| Formula | Space group | Theory | Result |
|---|---|---|---|
| ordered ZnTe0.25Se0.5S0.25 | I-42m | r2SCAN shifted to the HSE06 gap | n⊥c (λ = 589 nm) 2.68; n (E ∥ c, λ = 589 nm) 2.69 |
| WVLi2O6 | P1 | r2SCAN+U shifted to the HSE06 gap | n(589 nm) at 57° from c 2.24; refractive index at 589 nm in a direction 31° from the a axis 2.36; RI at 589 nm (vibration direction 38° from b) 2.36 |
| PtC10N2H8Cl4 | P-1 | r2SCAN+rVV10 shifted to the HSE06 gap | n(589 nm) at 48° from c 1.68; RI at 589 nm (vibration direction 25° from b) 1.91; n(589 nm) at 43° from c 2.12 |
| RbAc2NpO6(O2) | P2/m | r2SCAN shifted to the HSE06 gap | refractive index at 589 nm in a direction 19° from the a axis 2.13; index of refraction along b at a wavelength of 589 nm 2.14; n(589 nm) at 27° from c 2.17 |
| SnCaO3 | P21/c | r2SCAN shifted to the HSE06 gap | n(589 nm) at 21° from c 1.89; index of refraction along b at a wavelength of 589 nm 1.93; refractive index at 589 nm in a direction 15° from the a axis 1.94 |
| Ba2Cd2O2TeS | P3m1 | r2SCAN+rVV10 shifted to the HSE06 gap | n⊥c (λ = 589 nm) 2.44; n (E ∥ c, λ = 589 nm) 2.28 |
| CeOBr2 | P63/mmc | r2SCAN+rVV10 shifted to the HSE06 gap | n⊥c (λ = 589 nm) 3.68; n (E ∥ c, λ = 589 nm) 3.22 |
| NH4Ge3O4(BO4) | P-1 | r2SCAN shifted to the HSE06 gap | refractive index at 589 nm in a direction 42° from the a axis 1.65; RI at 589 nm (vibration direction 40° from b) 1.65; n(589 nm) at 30° from c 1.66 |
| PbRbAsO4 | P21/m | r2SCAN shifted to the HSE06 gap | refractive index n for 589 nm light polarised almost normal to the a–b plane 1.80; index of refraction along b at a wavelength of 589 nm 1.83; refractive index at 589 nm in a direction 6° from the a axis 1.85 |
| CuIrLi2H6 | P-3m1 | r2SCAN shifted to the HSE06 gap | n⊥c (λ = 589 nm) 1.99; n (E ∥ c, λ = 589 nm) 2.27 |
| ordered Ba4.5Ca1.5La2Fe4O15 | P1 | r2SCAN+U shifted to the HSE06 gap | refractive index at 589 nm in a direction 3° from the a axis 2.04; RI at 589 nm (vibration direction 13° from b) 2.07; n(589 nm) at 43° from c 2.07 |
| CdMnC2O6 | R-3 | r2SCAN+U shifted to the HSE06 gap | n⊥c (λ = 589 nm) 1.84; n (E ∥ c, λ = 589 nm) 1.63 |
| Ce2Li2O2TeSe | P4mm | r2SCAN shifted to the HSE06 gap | n⊥c (λ = 589 nm) 2.28; n (E ∥ c, λ = 589 nm) 2.23 |
| FeNiNa2F7 | Imma | r2SCAN+U shifted to the HSE06 gap | RI at 589 nm (along a) 1.50; index of refraction along b at a wavelength of 589 nm 1.50; n (E ∥ c, λ = 589 nm) 1.48 |
| Cs2LiPa2Se6 | C2/m | r2SCAN+rVV10 shifted to the HSE06 gap | index of refraction along b at a wavelength of 589 nm 2.13; refractive index n for 589 nm light polarised almost normal to the a–b plane 2.34; refractive index at 589 nm in a direction 5° from the a axis 2.57 |
| CdPb2SrCl8 | P2/m | r2SCAN+rVV10 shifted to the HSE06 gap | n(589 nm) at 29° from c 1.92; refractive index at 589 nm in a direction 29° from the a axis 1.95; index of refraction along b at a wavelength of 589 nm 1.96 |